Computed values

We ran r²SCAN on HSE06 geometries on F on O's site next to Y on Ge's site in alpha-quartz GeO2 (P3121) (charge +1, spin 1/2, about C1 symmetry, nucleus: F with 1 Ge at 1.82 Å and 1 Y at 2.19 Å, part of the defect, 2.94 Å from the atom with the most spin) (remark: in a test radical the isotropic part was over 25% off the all-electron value) and found that its ¹⁹F isotropic hfc constant is -5.93 MHz and its ¹⁹F dipolar hyperfine coupling T (A∥ = A_iso + 2T) is 1.93 MHz.

When Hf_{La}–F_{O} in hexagonal lanthanum sesquioxide (charge -1, spin 1/2, on the O site with 6 La at a mean 2.73 Å, about C1 symmetry, nucleus: F with 5 La at 2.59 to 2.95 Å and 2 O at 2.92 to 2.97 Å, part of the defect, 2.76 Å from the atom with the most spin) is calculated with DD-PBE0 on HSE06 geometries (remark: the cell is far too small for this state), the ¹⁹F isotropic hfc constant is 6.59 MHz, the ¹⁹F dipolar hyperfine coupling T (A∥ = A_iso + 2T) is 0.66 MHz and the site spin magnetisation (Voronoi-cell integration) is 0.002 electrons.

When F_{i}–Al_{Ga} in α-gallium mononitride (charge 0, spin 1/2, about Cs symmetry, nucleus: F with 1 Al at 1.72 Å, part of the defect, 2.1 Å from the atom with the most spin) is calculated with PBEsol on HSE06 geometries (remark: this charge is never the stable one; in a test radical the isotropic part was over 25% off the all-electron value), the ¹⁹F isotropic hfc constant is 344 MHz and the ¹⁹F dipolar hyperfine coupling T (A∥ = A_iso + 2T) is 175 MHz.

When Ti_{Hf}–F_{O} in hafnium zirconate (Pc, No. 7) (polar orthorhombic phase, Hf and Zr in alternate (001) planes, charge -1, spin 1, on the O site with 2 Hf and 1 Zr at a mean 2.11 Å, about C1 symmetry, nucleus: F with 1 Ti at 2.19 Å, 1 Hf at 2.23 Å, 1 Zr at 2.24 Å and 1 O at 2.47 Å, part of the defect, 2.19 Å from the atom with the most spin) is calculated with PBEsol on HSE06 geometries (remark: in a test radical the isotropic part was over 25% off the all-electron value), the ¹⁹F isotropic hfc constant is -5.42 MHz and the ¹⁹F dipolar hyperfine coupling T (A∥ = A_iso + 2T) is -4.16 MHz.

When F on O's site next to N on O's site in HfSiO4 (I41/amd) (charge +1, spin 1/2, about Cs symmetry, nucleus: F with 1 Si at 1.66 Å and 2 Hf at 2.31 to 2.61 Å, part of the defect, 2.58 Å from the atom with the most spin) is calculated with r²SCAN on HSE06 geometries (remark: in a test radical the isotropic part was over 25% off the all-electron value), the ¹⁹F isotropic hfc constant is -18.2 MHz and the ¹⁹F dipolar hyperfine coupling T (A∥ = A_iso + 2T) is 1.84 MHz.

We ran PBEsol on HSE06 geometries on F_{O}–Al_{Si} in zirconium(IV) silicate (I4_1/amd, No. 141) (charge -1, spin 1/2, about Cs symmetry, nucleus: F with 1 Al at 1.74 Å and 2 Zr at 2.25 to 2.36 Å, part of the defect, 2.25 Å from the atom with the most spin) (remark: in a test radical the isotropic part was over 25% off the all-electron value) and found that its ¹⁹F isotropic hfc constant is -13.4 MHz and its ¹⁹F dipolar hyperfine coupling T (A∥ = A_iso + 2T) is 12.2 MHz.